Computed values

a single Cl adatom on Ti(0001) was studied in GGA-PBEsol (remark: the program warned about an electronic state), where its shortest distance to an Ti atom at the transition state of the lowest-barrier hop equals 2.45 Å, its z_TS − z_top(clean) for the lowest-barrier hop equals 1.88 Å and its absolute Hirshfeld spin moment of the adatom at the saddle point of the easiest hop equals 0.02 μ_B.